| Compound | Symmetry | System | Method | Remark | Result |
|---|---|---|---|---|---|
| Ru | P63/mmc | cleavage through a sheet of Ge on Ru sites in the (0001) plane, 3.95 Ge per nm² or 1 per 4 primitive cells of the plane, neutral cell, cut between atomic planes 2.13 Å apart | r²SCAN | not checked against measurements; r2SCAN probably overstates the clean faces' magnetism | change in the rigid work of separation per Ge atom (from the pure crystal's) -1.69 eV; peak traction (in rigid separation) 33.5 GPa; relative change in the peak traction (from the pure crystal's) -15.5 % |
| molybdenum disilicide | I4/mmm | (001) cleavage through a layer of substitutional Ge on Si sites, C11b-type structure, Ge coverage 2.44 nm⁻² (1 per 4 in-plane primitive cells), neutral supercell, cut across a 1.33 Å interplanar gap, both faces Si-terminated | RPBE on rescaled r²SCAN geometries | not checked against measurements | change in the rigid work of separation per Ge atom (from the pure crystal's) -0.80 eV; peak traction (in rigid separation, estimated at r2SCAN's peak opening) 30.3 GPa; relative change in the peak traction (from the pure crystal's, estimated at r2SCAN's peak opening) -5.9 % |